[Stillinger-Weber (force field)] monoclinic Zn5S2SeTe2 (space group #8): bulk modulus K = 84 GPa
[GW (G0W0@r²SCAN)] trigonal BaFeAsO6 (space group #149) (remark: not the ground state): calculated band gap = 2.4 eV
[PET-OMAD-S (machine-learned potential)] orthorhombic In5P2As2Sb (space group #44): bulk modulus K = 54 GPa
[HSE06 hybrid DFT] monoclinic In3GaAsPSb2 (space group #8), -1.5% biaxial strain in (001), no Poisson relaxation: calculated direct band gap = 0.186 eV